With r²SCAN+D3(BJ), we obtain for selenium monosulfide in P1, No. 1 (at 6 GPa) an effective mass of electrons of 0.18 mₑ.
Calculations on tungsten trioxide in P4̄2₁m, No. 113 (+1% biaxial strain in the (110) plane) with LAK (remark: doubtful) yield an effective mass of electrons of 0.39 mₑ. When unstrained WO3 (P21/c) is measured, the electron mass is 0.9 m_e (298 K, approximate value).
With SOGGA, we obtain for Sc2Al3BN6 in R3 an effective mass of electrons of 2.03 mₑ.
With MGGAC, we obtain for GaCd₂LiSe₄ in I4̄, No. 82 an effective mass of electrons of 0.21 mₑ.
Calculations on Hg₃MgS₄ in P4̄3m, No. 215 with BLYP (remark: doubtful: the gap is so narrow that the bands may be inverted) yield an effective mass of electrons of 0.04 mₑ.
Calculations on HfSn₂SiO₆ in R3, No. 146 with r²SCAN+rVV10 yield an effective mass of electrons of 0.95 mₑ.
Calculations on Ag₂SiSe₃ in P2₁/c, No. 14 with DFT (r2SCAN) yield an effective mass of electrons of 0.17 mₑ.
With GAM, we obtain for a sheet of W2S3Te (remark: doubtful) an effective mass of electrons of 0.94 mₑ.